{"formula": "gaseous CoEt(CO)4", "case": "name: tetracarbonyl(ethyl)cobalt", "xc": "ωB97M-V//ωB97X-D3(BJ)", "Co 3d share of the orbital emptied by vertical ionization [%]": 66, "C 2p share of the orbital emptied by vertical ionization [%]": 14, "O 2p share of the orbital emptied by vertical ionization [%]": 10, "C 2s share of the orbital emptied by vertical ionization [%]": 5, "root-mean-square radius of the orbital emptied by vertical ionization [Å]": 1.4}
{"formula": "gaseous Co(CO)2(NO)(SMe2)", "case": "name: dicarbonyl(dimethyl sulfide)(nitrosyl)cobalt", "xc": "ωB97M-V//ωB97X-D3(BJ)", "remark": "spin-contaminated", "Co 3d share of the orbital emptied by vertical ionization [%]": 44, "N 2p share of the orbital emptied by vertical ionization [%]": 21, "O 2p share of the orbital emptied by vertical ionization [%]": 20, "C 2p share of the orbital emptied by vertical ionization [%]": 9, "root-mean-square radius of the orbital emptied by vertical ionization [Å]": 1.7}